Simulation summary

PW91 gives TiVO4 [Pc] (+1.5% biaxial strain in the (010) plane) (remark: doubtful: the average over energy may be far from the value at the Fermi level itself, and can even change the other way) an electron spin polarization in an energy window around E_F of 94.47 %.

vdW-DF gives HfO2 [Pca21] (-2.4% uniaxial strain along [010], other dimensions held) a strain energy of 7.687 meV/atom and a σ_uniaxial (tensile > 0) of -8.828 GPa.